Simulation summary

We ran r2SCAN on a (100)-oriented slab of CoPt2Ni4 (roughly 8 angstroms thick, using the ordered phase's crystallographic axes, outermost platinum atoms replaced by gold) (remark: doubtful: the cell isn't fully relaxed) and found that its near-Fermi-level density of states (DOS, window half-width ≈ 0.2 eV) is 1.106 states/eV per atom, its spin polarization near the Fermi level is -72.15 % and its max. atomic spin moment ms is 2.059 μB.
When V2Rh3 in Immm, no. 71 is calculated with PBEsol, the near-Fermi-level density of states (DOS, window half-width ≈ 0.2 eV) is 1.053 states/eV per atom.
We ran r2SCAN on a (10-10) film of Zr6AlAs2 (about 13 Å thick (on the ordered crystal's own axes), with Hf for the outermost Zr) and found that its near-Fermi-level density of states (DOS, window half-width ≈ 0.2 eV) is 0.872 states/eV per atom.
When the Sc2Cu2Bi (1 0 1) surface in P4/mbm, no. 127 (8.4 Å slab) is calculated with LDA, the near-Fermi-level density of states (DOS, window half-width ≈ 0.2 eV) is 0.697 states/eV per atom.
We ran HSE06 on the VMo8 (1 0 0) surface in I4/mmm, no. 139 (9.3 Å slab) and found that its near-Fermi-level density of states (DOS, window half-width ≈ 0.2 eV) is 0.637 states/eV per atom.
When Hf2Se3 in P21/m, no. 11 is calculated with LDA, the near-Fermi-level density of states (DOS, window half-width ≈ 0.2 eV) is 0.315 states/eV per atom.
When the LaGa2Ge2 (11-20) surface in P-3m1, no. 164 (8.8 Å slab) is calculated with BEEF-vdW, the near-Fermi-level density of states (DOS, window half-width ≈ 0.2 eV) is 0.570 states/eV per atom.
We ran PBEsol on the (11-20) surface of PtPd5 in P-6m2 (8.2 Å film) and found that its near-Fermi-level density of states (DOS, window half-width ≈ 0.2 eV) is 2.297 states/eV per atom.
When NbNi4 in Imma, no. 74 is calculated with r2SCAN, the near-Fermi-level density of states (DOS, window half-width ≈ 0.2 eV) is 0.500 states/eV per atom.
When the (010) surface of V5MnRu6 in Cmmm (18.9 Å film) is calculated with WC (remark: not the ground state), the near-Fermi-level density of states (DOS, window half-width ≈ 0.2 eV) is 1.003 states/eV per atom, the spin polarization near the Fermi level is 8.77 % and the max. atomic spin moment ms is 3.293 μB.
When the (100) surface of Ti2CoIn in C2/m (12.3 Å film) is calculated with BEEF-vdW, the near-Fermi-level density of states (DOS, window half-width ≈ 0.2 eV) is 0.947 states/eV per atom.
When Au2SnSb in R-3m, no. 166 is calculated with r2SCAN, the near-Fermi-level density of states (DOS, window half-width ≈ 0.2 eV) is 0.450 states/eV per atom and the average Fermi velocity is 10.34 10⁵ m/s.
We ran PBEsol on a (10-10)-oriented slab of La2Pd6Al (roughly 10 angstroms thick, using the ordered phase's crystallographic axes, outermost lanthanum atoms replaced by yttrium) and found that its near-Fermi-level density of states (DOS, window half-width ≈ 0.2 eV) is 0.409 states/eV per atom.
We ran HSE06 on the TaTe2Br2 (0 1 0) surface in C2/m, no. 12 (12.5 Å slab) and found that its near-Fermi-level density of states (DOS, window half-width ≈ 0.2 eV) is 0.292 states/eV per atom.
When the (11-20) surface of NbAuAl in P63/mmc (6.6 Å film) is calculated with r2SCAN, the near-Fermi-level density of states (DOS, window half-width ≈ 0.2 eV) is 0.551 states/eV per atom.
We ran r2SCAN on the Ti3WNi2 (1 1 0) surface in P4/mmm, no. 123 (8.7 Å slab) and found that its near-Fermi-level density of states (DOS, window half-width ≈ 0.2 eV) is 1.240 states/eV per atom.